First-principles data

Task: estimate the DFT (LDA) result for rutile TiO2 codoped with 1 B_Ti and 1 F_O per 16 f.u. (most stable configuration found, cell and ions fully relaxed, P1 symmetry, ideal rutile axes (a ≤ b)) (remark: not checked against measurements; the rutile cell can't hold a distortion that may lower it; undoped rutile TiO2 comes out much too soft; includes local shifts around the defects).
Answer: mean Ti polar displacement ⟨ua⟩ 0.000 Å, b component of the average Ti polar displacement 0.026 Å and polar displacement parallel to c averaged over titanium sites 0.017 Å

Q: What does r2SCAN+rVV10 give for a (001) superlattice of perovskite SrTiO3 and SrZrO3 (2 and 2 cation planes in turn, stress-free, space group Pmc21, pseudocubic axes a ≤ b) (remark: not checked against measurements; omits the quantum motion that keeps real SrTiO3 non-polar)?
A: The mean Ti polar displacement ⟨ua⟩ is 0.131 Å, the b component of the average Ti polar displacement is 0.131 Å and the polar displacement parallel to c averaged over titanium sites is 0.000 Å.

Task: estimate the DFT (LDA) result for 8-formula-unit perovskite BaTiO3 supercell with 1 La_Ba and 1 K_Ba (most favorable arrangement found, cell and ions relaxed, space group Cm (No. 8), referred to pseudo-cubic axes a ≤ b ≤ c) (remark: not checked against measurements; includes local shifts around the defects).
Answer: mean Ti polar displacement ⟨ua⟩ 0.058 Å, b component of the average Ti polar displacement 0.058 Å and polar displacement parallel to c averaged over titanium sites 0.069 Å

Q: What does DFT-PBEsol give for anatase TiO2 with 1 Be for Ti and 2 Sb for Ti in 16 formula units (lowest arrangement found, stress-free, space group P1, the ideal anatase cell's axes a ≤ b) (remark: not checked against measurements; includes local shifts around the defects)?
A: The mean Ti polar displacement ⟨ua⟩ is 0.002 Å, the b component of the average Ti polar displacement is 0.015 Å and the polar displacement parallel to c averaged over titanium sites is 0.018 Å.

Q: What does DFT-PBEsol give for rutile TiO2 with 1 Ti replaced by Sc and 1 by P in a supercell of 16 formula units (minimum-energy configuration among those examined, no residual stress, sp. gr. Cm, rutile parent-cell axes (a ≤ b)) (remark: not checked against measurements; functionals disagree on whether it's polar; undoped rutile TiO2 comes out much too soft; includes local shifts around the defects)?
A: The mean Ti polar displacement ⟨ua⟩ is 0.021 Å, the b component of the average Ti polar displacement is 0.021 Å and the polar displacement parallel to c averaged over titanium sites is 0.022 Å.

Task: estimate the DFT-PBEsol result for rutile TiO2 with 1 Ti replaced by In and 1 by P in a supercell of 16 formula units (minimum-energy configuration among those examined, no residual stress, sp. gr. Cm, rutile parent-cell axes (a ≤ b)) (remark: not checked against measurements; undoped rutile TiO2 comes out much too soft; includes local shifts around the defects).
Answer: mean Ti polar displacement ⟨ua⟩ 0.034 Å, b component of the average Ti polar displacement 0.034 Å and polar displacement parallel to c averaged over titanium sites 0.020 Å